DFT results

Crystal, Symmetry, System, Functional, Remark, Length of the most stretched Ru–Si bond at 45% tensile strain [Å], Length of the most stretched Ru–Si bond at 48% tensile strain [Å], Length of the most stretched Ru–Si bond at 51% tensile strain [Å], Length of the most stretched Ru–Si bond at 54% tensile strain [Å], Length of the most stretched Ru–Si bond at 57% tensile strain [Å], Length of the most stretched Ru–Si bond at 60% tensile strain [Å]
RuSi, Pm-3m, "in uniaxial strain normal to (111), lateral lattice held", r²SCAN, past the first instability in r2SCAN, 3.658, 3.734, 3.810, 3.885, 3.961, 4.037